First-principles data

At the r2SCAN meta-GGA level, MgIrTaO6 (space group P42nm) shows a ⟨μ_spin(Ir)⟩ including induced moments of 1.8 μ_B.
At the r2SCAN meta-GGA level, Mn4YSi2 (space group P42/mnm) shows a ⟨μ_spin(Mn)⟩ including induced moments of 3.41 μ_B.
According to r2SCAN+rVV10, GdSr3Sb3 (space group Cc) has a ⟨μ_spin(Gd)⟩ including induced moments of 7 μ_B.
At the r2SCAN+U+rVV10 level, VTl2RbCl5 (space group Immm) shows a ⟨μ_spin(V)⟩ including induced moments of 3 μ_B.
According to r2SCAN+U, NbMnLaBaO6 (space group P1) has a ⟨μ_spin(Mn)⟩ including induced moments of 5 μ_B.
At the r2SCAN+rVV10 level, FrGdZnS3 (space group Cmcm) shows a ⟨μ_spin(Gd)⟩ including induced moments of 7 μ_B.
According to r2SCAN meta-GGA, RhCoTiGe (space group F-43m) has a ⟨μ_spin(Co)⟩ including induced moments of 1.99 μ_B.
According to r2SCAN meta-GGA, V3Cr (space group R-3m) has a ⟨μ_spin(Cr)⟩ including induced moments of 1.23 μ_B.
At the r2SCAN meta-GGA level, SrMnOS (space group Cmc21) shows a ⟨μ_spin(Mn)⟩ including induced moments of 5 μ_B.
At the r2SCAN+U+rVV10 level, CrIrI6 (space group C2) shows a ⟨μ_spin(Cr)⟩ including induced moments of 3 μ_B.
According to r2SCAN meta-GGA, IrAlYO6 (space group P-31c) has a ⟨μ_spin(Ir)⟩ including induced moments of 2.78 μ_B.
At the r2SCAN meta-GGA level, MnGaSe3 (space group C2/m) shows a ⟨μ_spin(Mn)⟩ including induced moments of 3.91 μ_B.
According to r2SCAN meta-GGA, W2AgCaO8 (space group P-1) has a ⟨μ_spin(Ag)⟩ including induced moments of 0.76 μ_B.
According to r2SCAN meta-GGA, Ir2CrTa (space group I4/mmm) has a ⟨μ_spin(Cr)⟩ including induced moments of 3.11 μ_B.
At the r2SCAN+U+rVV10 level, Tc2CoO8 (space group P-3m1) shows a ⟨μ_spin(Co)⟩ including induced moments of 3 μ_B.
At the r2SCAN+U level, lepidocrocite (FeO2H) (space group Cmcm) shows a ⟨μ_spin(Fe)⟩ including induced moments of 5 μ_B.